{"compound": "wurtzite ZnO", "space_group": "P63mc", "system": "Cu on Zn's site next to a vacancy of Zn, charge -2, spin 1/2, about Cs symmetry, nucleus: Zn with 4 O at 1.95 to 1.98 Å, 3.23 Å from the atom with the most spin, mean of 2 alike", "method": "HSE06 hybrid DFT", "quadrupole coupling eQVzz/h of ⁶⁷Zn [MHz]": 4.20, "field-gradient asymmetry η": 0.78, "net spin on the atom (in its Voronoi cell) [electrons]": -0.001}